Calculated properties

Ca2CrO3Br (P4/nmm)
functional: r2SCAN+D3(BJ)
remark: not the ground state
net magnetic moment: 0.43 μB/atom

C6H3F3 (C2/c), at 1 GPa
functional: HSE06+D3
longest distance from H to its first shell of neighbours: 1.080 Å
change in volume: -7.362 %

Mn2Ge (P6_3/mmc), +2.25% biaxial strain in the (0001) plane
functional: MS2
net magnetic moment: 1.26 μB/atom

FeCuSb2O6 (R3), on the lattice of FeCuBi2O6
functional: DFT-PBEsol
net magnetic moment: 0.49 μB/atom

Sr3PbH2 (Cmcm)
functional: DFT-r2SCAN
hole mass (harmonic mean over directions): 0.493 m_e
shear modulus (Hill average): 19.50 GPa
Young's modulus (Hill average): 47.60 GPa
Poisson's ratio (Hill average): 0.221
longitudinal speed of sound in a polycrystal: 3.383 km/s

AgAlTiTe4 (I-4)
functional: BEEF-vdW
remark: doubtful
hole mass (harmonic mean over directions): 0.692 m_e

Hg2SiS4 (I-42m)
functional: DFT-HSE06
bulk modulus: 37 GPa

RhCoNi2Al4 (Amm2)
functional: PET-OMat-S (machine-learned potential)
lowest optical phonon at the zone centre (negative if imaginary): 126.1 cm⁻¹

GaInPAs (I-4m2)
functional: MACE-MPA-0 (machine-learned potential)
energy relative to the Pmm2 order: 5.527 meV/atom

Zr2VS4Se2 (P3m1), at 4 GPa
functional: HSE06+D3(BJ)
density of states within about 0.2 eV of the Fermi level: 0.082 states/eV per atom
spin polarisation near the Fermi level: 29.52 %
largest spin moment on one atom: 1.357 μB

ordered In0.5Ga0.5P0.25Sb0.75 (P3m1)
functional: SevenNet-0 (machine-learned potential)
volume: 30.8 Å³/atom

Ca2NbO4 (I4/mmm)
functional: DFT-PBEsol
density of states within about 0.2 eV of the Fermi level: 0.375 states/eV per atom

GdY2Ag3In3 (Amm2)
functional: DFT-r2SCAN
calculated band gap: 0.00 eV

MoB4 (Immm)
functional: HISS
volume: 8.3 Å³/atom

Sn2Si4C5Ge (Pmm2), at 10 GPa
functional: DFT-r2SCAN
volume: 12.7 Å³/atom

CoNiSi4 (Pmmn), -1.5% biaxial strain in the (100) plane
functional: DFT-r2SCAN
volume: 12.4 Å³/atom